## KScO$_{2}$ (space group P6$_{3}$/mmc)
SevenNet-0 (machine-learned potential) results
formation energy: -2.80 eV/atom

## CuSiAsTe (space group R3m)
DFT-PBEsol results
formation energy: 0.02 eV/atom

## AgAuIn$_{4}$ (space group P$\bar{3}$m1), superlattice, 2/2 stacking
DFT-r2SCAN results
formation energy: -0.07 eV/atom

## HfVNi$_{2}$Ge$_{2}$ (space group Pmm2), superlattice, 2/2 stacking
PET-OMat-S (machine-learned potential) results
formation energy: -0.42 eV/atom